DFT results

- TiW3N4 (space group No. 44): r2SCAN+D3(BJ) DOS within ~0.2 eV of E_F 0.376 states/eV per atom
- YPd2Ga(100) (space group No. 62), 7.3 Å film: PBEsol (remark: doubtful) DOS within ~0.2 eV of E_F 0.626 states/eV per atom
- WCrB2(100) (space group No. 109), 6.0 Å film: PBEsol DOS within ~0.2 eV of E_F 0.713 states/eV per atom
- MoPd3(10-10) (space group No. 166), 7.9 Å film: HISS DOS within ~0.2 eV of E_F 0.584 states/eV per atom
- Rb2PdPtO4(010) (space group No. 38), 9.7 Å film: PBEsol DOS within ~0.2 eV of E_F 0.777 states/eV per atom
- CaNi2Cu4 (space group I4/mmm), (101) surface, 3.8 Å film: HISS (remark: doubtful) DOS within ~0.2 eV of E_F 0.275 states/eV per atom
- CaAu3Sn3(010) (space group No. 11), 7.0 Å film: r2SCAN DOS within ~0.2 eV of E_F 0.272 states/eV per atom
- Hf2S3(010) (space group No. 12), 15.9 Å film: HSE06 DOS within ~0.2 eV of E_F 0.309 states/eV per atom
- HfTiInN(11-20) (space group No. 164), 7.9 Å film: BEEF-vdW (remark: doubtful) DOS within ~0.2 eV of E_F 0.625 states/eV per atom
- BaIrO3(11-20) (space group No. 186), 11.4 Å film: PBEsol DOS within ~0.2 eV of E_F 0.484 states/eV per atom
- MnFe2Ni2(110) (space group No. 123), 5.2 Å film: PBEsol (remark: doubtful) DOS within ~0.2 eV of E_F 1.093 states/eV per atom, near-E_F spin polarization -51.32 %, max. atomic spin moment m_s 3.785 μB
- MgHf3Pt2(010) (space group No. 26), 8.0 Å film: MS1 DOS within ~0.2 eV of E_F 0.920 states/eV per atom